DFT results

Crystal; Space group; Method; Remark; Elastic Debye temperature [K]
Mn₂PI; Cm; MACE-MPA-0 (machine-learned potential); doubtful; 203.9
CaBe2N2; P-3m1; PBEsol; -; 1067